Simulation summary

Within PBEsol+DMFT, hexagonal MoN2 [No. 187] (+0.75% (0001) biaxial strain) is found to have a largest screened d-shell local moment in the paramagnetic phase of 0.000 μ_B and a largest instantaneous d-shell moment m_inst of 1.668 μ_B.
Within PBEsol+DMFT, CrSi2 [I4/mmm] is found to have a largest screened d-shell local moment in the paramagnetic phase of 0.058 μ_B, a largest instantaneous d-shell moment m_inst of 1.764 μ_B and a m*/m_band of 1.130.
tetragonal Fe5Ni [No. 123] was studied in PBEsol+DMFT (remark: not the ground state), where its largest screened d-shell local moment in the paramagnetic phase equals 1.929 μ_B and its largest instantaneous d-shell moment m_inst equals 2.446 μ_B.
cubic YRhTe [No. 216] (-1.6% (111) biaxial strain) was studied in PBEsol+DMFT, where its largest screened d-shell local moment in the paramagnetic phase equals 0.000 μ_B and its largest instantaneous d-shell moment m_inst equals 1.096 μ_B.
CoTeI [Pmmn] (+0.8% uniaxial strain along [100]) was studied in PBEsol+DMFT, where its largest screened d-shell local moment in the paramagnetic phase equals 0.197 μ_B, its largest instantaneous d-shell moment m_inst equals 1.358 μ_B and its m*/m_band equals 1.542.
trigonal PdAuSb2 [No. 164] was studied in PBEsol+DMFT, where its largest screened d-shell local moment in the paramagnetic phase equals 0.014 μ_B, its largest instantaneous d-shell moment m_inst equals 0.726 μ_B and its m*/m_band equals 1.006.
monoclinic ordered Mo0.25W0.75C [No. 8] was studied in PBEsol+DMFT, where its largest screened d-shell local moment in the paramagnetic phase equals 0.093 μ_B, its largest instantaneous d-shell moment m_inst equals 1.723 μ_B and its m*/m_band equals 1.027.
cubic Ta3Cr [No. 223] was studied in PBEsol+DMFT, where its largest screened d-shell local moment in the paramagnetic phase equals 1.297 μ_B, its largest instantaneous d-shell moment m_inst equals 2.436 μ_B and its m*/m_band equals 1.793.
Within PBEsol+DMFT, trigonal VWSe2Te2 [No. 156] (same cell size and shape as TaWSe2Te2) is found to have a largest screened d-shell local moment in the paramagnetic phase of 0.741 μ_B, a largest instantaneous d-shell moment m_inst of 1.969 μ_B and a m*/m_band of 1.726.
FeCo4Zn3 [P4/mmm] was studied in PBEsol+DMFT, where its largest screened d-shell local moment in the paramagnetic phase equals 2.367 μ_B and its largest instantaneous d-shell moment m_inst equals 2.642 μ_B.
Within PBEsol+DMFT, tetragonal Nb2PtAu [No. 139] is found to have a largest screened d-shell local moment in the paramagnetic phase of 0.106 μ_B, a largest instantaneous d-shell moment m_inst of 1.739 μ_B and a m*/m_band of 1.093.
rhombohedral Ti2Ta3 [No. 166] was studied in PBEsol+DMFT, where its largest screened d-shell local moment in the paramagnetic phase equals 0.258 μ_B, its largest instantaneous d-shell moment m_inst equals 1.637 μ_B and its m*/m_band equals 1.116.
Within PBEsol+DMFT, La2Rh2Sb [Immm] is found to have a largest screened d-shell local moment in the paramagnetic phase of 0.045 μ_B, a largest instantaneous d-shell moment m_inst of 1.180 μ_B and a m*/m_band of 1.062.
tetragonal YNiHgGe2 [No. 119] (+2.25% (001) biaxial strain) was studied in PBEsol+DMFT, where its largest screened d-shell local moment in the paramagnetic phase equals 0.025 μ_B, its largest instantaneous d-shell moment m_inst equals 0.950 μ_B and its m*/m_band equals 1.159.
Within PBEsol+DMFT, tetragonal TaRu5Al4 [No. 123] is found to have a largest screened d-shell local moment in the paramagnetic phase of 0.154 μ_B, a largest instantaneous d-shell moment m_inst of 1.454 μ_B and a m*/m_band of 1.189.
Within PBEsol+DMFT, monoclinic ZrTiAu2Al2 [No. 12] is found to have a largest screened d-shell local moment in the paramagnetic phase of 0.545 μ_B, a largest instantaneous d-shell moment m_inst of 1.720 μ_B and a m*/m_band of 1.313.
Within PBEsol+DMFT, hexagonal Mo3Rh2Ni [No. 187] is found to have a largest screened d-shell local moment in the paramagnetic phase of 0.109 μ_B, a largest instantaneous d-shell moment m_inst of 1.786 μ_B and a m*/m_band of 1.198.
A15 Mo3Sn [Pm-3n] (-3% biaxial strain in the (001) plane) was studied in PBEsol+DMFT, where its largest screened d-shell local moment in the paramagnetic phase equals 0.092 μ_B, its largest instantaneous d-shell moment m_inst equals 1.756 μ_B and its m*/m_band equals 1.113.
orthorhombic MgPt2Ni [No. 65] was studied in PBEsol+DMFT, where its largest screened d-shell local moment in the paramagnetic phase equals 0.329 μ_B, its largest instantaneous d-shell moment m_inst equals 1.052 μ_B and its m*/m_band equals 1.678.
orthorhombic FeMn3PtNi4 [No. 44] was studied in PBEsol+DMFT (remark: not the ground state), where its largest screened d-shell local moment in the paramagnetic phase equals 3.376 μ_B and its largest instantaneous d-shell moment m_inst equals 3.574 μ_B.
Within PBEsol+DMFT, monoclinic HfVI6 [No. 12] (+0.75% (0001) biaxial strain) is found to have a largest screened d-shell local moment in the paramagnetic phase of 2.990 μ_B and a largest instantaneous d-shell moment m_inst of 3.129 μ_B.
Within PBEsol+DMFT, rhombohedral Sc2Ru3Ir [No. 166] is found to have a largest screened d-shell local moment in the paramagnetic phase of 0.139 μ_B, a largest instantaneous d-shell moment m_inst of 1.555 μ_B and a m*/m_band of 1.159.
Ru2As3Bi [Pm] was studied in PBEsol+DMFT, where its largest screened d-shell local moment in the paramagnetic phase equals 0.031 μ_B, its largest instantaneous d-shell moment m_inst equals 1.434 μ_B and its m*/m_band equals 1.088.
Within PBEsol+DMFT, La3FeSb [P4mm] is found to have a largest screened d-shell local moment in the paramagnetic phase of 0.107 μ_B, a largest instantaneous d-shell moment m_inst of 1.674 μ_B and a m*/m_band of 1.065.
RuB [P-6m2] (-1% biaxial strain in the (10-10) plane) was studied in PBEsol+DMFT, where its largest screened d-shell local moment in the paramagnetic phase equals 0.074 μ_B, its largest instantaneous d-shell moment m_inst equals 1.505 μ_B and its m*/m_band equals 1.126.
LaRuSi [P4/nmm] was studied in PBEsol+DMFT, where its largest screened d-shell local moment in the paramagnetic phase equals 0.079 μ_B, its largest instantaneous d-shell moment m_inst equals 1.448 μ_B and its m*/m_band equals 1.040.
Within PBEsol+DMFT, tetragonal Sc2Pd2PBiO2 [No. 99] is found to have a largest screened d-shell local moment in the paramagnetic phase of 0.043 μ_B, a largest instantaneous d-shell moment m_inst of 0.766 μ_B and a m*/m_band of 1.026.
Zr2TiAu [P4/mmm] (-0.8% biaxial strain in the (100) plane) was studied in PBEsol+DMFT, where its largest screened d-shell local moment in the paramagnetic phase equals 0.124 μ_B, its largest instantaneous d-shell moment m_inst equals 1.639 μ_B and its m*/m_band equals 1.045.
tetragonal TiZr2Zn3 [No. 123] was studied in PBEsol+DMFT, where its largest screened d-shell local moment in the paramagnetic phase equals 0.173 μ_B, its largest instantaneous d-shell moment m_inst equals 1.743 μ_B and its m*/m_band equals 1.103.
Nb2W2CN3 [P3m1] was studied in PBEsol+DMFT, where its largest screened d-shell local moment in the paramagnetic phase equals 0.082 μ_B, its largest instantaneous d-shell moment m_inst equals 1.650 μ_B and its m*/m_band equals 1.065.
cubic VCu3 [No. 225] was studied in PBEsol+DMFT, where its largest screened d-shell local moment in the paramagnetic phase equals 1.530 μ_B, its largest instantaneous d-shell moment m_inst equals 2.525 μ_B and its m*/m_band equals 2.321.
Within PBEsol+DMFT, tetragonal CaRuP [No. 129] is found to have a largest screened d-shell local moment in the paramagnetic phase of 0.049 μ_B, a largest instantaneous d-shell moment m_inst of 1.412 μ_B and a m*/m_band of 1.051.